formula	symmetry	theory	result
RaYCuSe3	Cmcm	r²SCAN+rVV10	nearest-neighbour bond length d(Cu–Se) 2.46 Å; nearest-neighbour bond length d(Y–Se) 2.81 Å; nearest-neighbour bond length d(Ra–Se) 3.32 Å
VSnSe₂	P6₃/mmc	r²SCAN	nearest-neighbour bond length d(V–Se) 2.50 Å; nearest-neighbour bond length d(Sn–Se) 2.94 Å
GaEuTeO₆	P3̄1c	r²SCAN	nearest-neighbour bond length d(Te–O) 1.93 Å; nearest-neighbour bond length d(Ga–O) 1.98 Å; nearest-neighbour bond length d(Eu–O) 2.36 Å
SnIn₂ZnP₄	I4̄2m	r²SCAN	nearest-neighbour bond length d(Zn–P) 2.40 Å; nearest-neighbour bond length d(Sn–P) 2.53 Å; nearest-neighbour bond length d(In–P) 2.55 Å
PbTeS₃	Pnma	r²SCAN+rVV10	nearest-neighbour bond length d(Te–S) 2.45 Å; nearest-neighbour bond length d(Pb–S) 2.87 Å
PtSrSb₂	Cmcm	r²SCAN+rVV10	nearest-neighbour bond length d(Pt–Sb) 2.63 Å; nearest-neighbour bond length d(Sr–Sb) 3.43 Å
In₇Cu₁₀	C2/m	r²SCAN	Cu–Cu nearest-neighbor distance 2.52 Å; nearest-neighbour bond length d(Cu–In) 2.59 Å
MgCu2-type Mo₂Hf	-	r²SCAN	Mo–Mo nearest-neighbor distance 2.67 Å; nearest-neighbour bond length d(Hf–Mo) 3.13 Å
MoLaN₃	P2₁/m	r²SCAN	nearest-neighbour bond length d(Mo–N) 1.77 Å; nearest-neighbour bond length d(La–N) 2.45 Å
Cs₂NaCmAt₆	Fm3̄m	r²SCAN+rVV10	closest curium–astatine separation 3.13 Å; nearest-neighbour bond length d(Na–At) 3.13 Å; nearest-neighbour bond length d(Cs–At) 4.43 Å
InPd₂BaSi	P4/nmm	r²SCAN	nearest-neighbour bond length d(Pd–Si) 2.51 Å; nearest-neighbour bond length d(Pd–In) 2.86 Å; nearest-neighbour bond length d(Ba–Pd) 3.37 Å
Ga₆PdCa	P4/mmm	r²SCAN	Ga–Ga nearest-neighbor distance 2.42 Å; nearest-neighbour bond length d(Pd–Ga) 2.56 Å; nearest-neighbour bond length d(Ca–Ga) 3.28 Å
C7H12O10PbS	P-1	r²SCAN+rVV10	nearest-neighbour bond length d(H–O) 0.97 Å; nearest-neighbour bond length d(H–C) 1.08 Å; nearest-neighbour bond length d(C–O) 1.27 Å; C–C nearest-neighbor distance 1.38 Å; nearest-neighbour bond length d(O–S) 1.46 Å; nearest-neighbour bond length d(Pb–O) 2.49 Å
Y3ZnAl3	C2/m	r²SCAN	nearest-neighbour bond length d(Zn–Al) 2.57 Å; Al–Al nearest-neighbor distance 2.61 Å; nearest-neighbour bond length d(Y–Al) 3.07 Å
K4Nb2S11	Pca21	r²SCAN+rVV10	S–S nearest-neighbor distance 2.07 Å; nearest-neighbour bond length d(Nb–S) 2.23 Å; nearest-neighbour bond length d(K–S) 3.05 Å
PtNi	Pmmn	r²SCAN	nearest-neighbour bond length d(Ni–Pt) 2.52 Å